crystal; symmetry; functional; permittivity at 633 nm (ε1); permittivity at 633 nm (ε2)
SnGaLa; P3m1, No. 156; r2SCAN; 7.9; 19
La2Rh3AgGe4; P-4m2; r2SCAN; -3.6; 11